DFT results

DD-RSH-CAM predicts that Sn on In's site in CuInGeSe4 in I-4 has an E(+1/0) - E_VBM of 1.70 eV, an E_CBM - E(+1/0) of 0.49 eV, an E(0/−1) - E_VBM of 1.81 eV and an E_CBM - E(0/−1) of 0.38 eV.
r2SCAN+U gives calcite-type chromium(III) borate a nearest-neighbour bond length d(B–O) of 1.38 angstrom and a nearest-neighbour bond length d(Cr–O) of 2.00 angstrom.
hybrid DFT (HSE06) gives an O interstitial (Oᵢ) in LuBiO₃ in Pnma (remark: further charges may be stable) an E(0/−2) - E_VBM of 1.01 eV and an E_CBM - E(0/−2) of 2.95 eV.
r2SCAN with HSE06 band edges predicts that La on Hg's site in Hg2CdZnS4 in I-42m (in the growth that favours it most) has an E_form at the VBM (q = +1) of 0.20 eV and an E_form at the VBM (q = 0) of 1.56 eV.
r2SCAN+rVV10 predicts that the (001) facet of copper metasilicate in Pmma (O (out of SiO) termination above Si (out of SiO) and 2 O, from the bulk band edges) has an electron affinity of 5.12 eV.
r2SCAN with HSE06 band edges predicts that interstitial Bi in Bi6ZnO7(PO4)2 in C2 (in the growth that favours it most) (remark: further charges may be stable) has an E_form at the VBM (q = +3) of -4.42 eV, an E_form at the VBM (q = +2) of -2.08 eV and an E_form at the VBM (q = +1) of 1.00 eV.
hybrid DFT (HSE06) gives Ca on Y's site in cubic Y2O3 in Ia-3 an E(0/−1) - E_VBM of 0.60 eV and an E_CBM - E(0/−1) of 5.06 eV.
DFT (r2SCAN) gives the (101̄0) facet of Li₂Pt in P6/mmm (Li termination above Pt) a surface energy γ of 0.79 J/m².
DFT (r2SCAN) predicts that the (101̄1) facet of eta-MgZn₂ in P6₃/mmc (a half-occupied layer of Zn termination above 2 Zn) has a surface energy γ of 1.07 J/m².
r2SCAN+rVV10 with HSE06 band edges predicts that a missing Zn atom (v_Zn) in Mg₃ZnSe₄ in P4̄3m has a number of unpaired electrons in the -1 charge state of 1 and a number of unpaired electrons in the -2 charge state of 0.00.
hybrid DFT (HSE06) predicts that Mg on Zn's site next to N on O's site in InGaZnO4 in P2/m (an ordered alloy) has an E(0/−1) - E_VBM of 2.04 eV and an E_CBM - E(0/−1) of 0.94 eV.
r2SCAN+U+rVV10 gives Ni2CoCl6 in C2/m a nearest-neighbour bond length d(Ni–Cl) of 2.40 angstrom and a nearest-neighbour bond length d(Co–Cl) of 2.43 angstrom.
hybrid DFT (HSE06) gives the (001) facet of CuGa₄AlTe₈ in P4̄2m (a half-occupied layer of Cu termination above 2 Te, from the bulk band edges) an ionization energy of 5.28 eV.
r2SCAN with HSE06 band edges gives the Cr interstitial (Crᵢ) in beta-gallium(III) oxide in C2/m (at the chemical potential limit most favorable to the defect) (remark: further charges may be stable) an E_form at the VBM (q = 0) of 5.40 eV.
r2SCAN on a learned potential's paths predicts that O vacancy hopping in PZO in Amm2 (ion charge: -2, path: the easiest) has an activation energy for migration of 0.50 eV.
DFT (r2SCAN) predicts that Ti3Se4 in C2/m has a nearest-neighbour bond length d(Ti–Se) of 2.53 angstrom.